Computed values

Compound  System  Method  Remark  Ground-state Bader charge of Zn [e]  QTAIM charge of Zn in the presence of the core hole, including the hole's charge [e]
amorphous InGaZnO$_4$ with 6.9 OH groups/nm²  surface Zn atom (bonded to 4 O; 1.5 Å below the adsorbate-free surface's top heavy atom) beside the adsorbed product of the step O-H* + O-Mg(C5H5)* → (O)2Mg* + CpH (earlier: MgCp2 binds at O-H and loses Cp as CpH), areal coverage of 0.86 per square nanometer  r2SCAN on r2SCAN+rVV10 geometries  one small patch, and a learned potential made the glass; the surface is metastable, as it has a lower form; the product may have lower forms  1.29  1.89
unfunctionalized (10-10) face of ZnO in the wurtzite structure  surface Zn atom (bonded to 3 O, and to N of the adsorbate; 0.2 Å above the adsorbate-free surface's top heavy atom) beside the adsorbed product of the step Hf(NMe2)3* → Hf(NMe2)2* + NMe2* (earlier: Hf(NMe2)4 dissociates at its bond to NMe2), areal coverage of 0.75 per square nanometer  r2SCAN on r2SCAN+rVV10 geometries  the product may have lower forms  1.25  1.78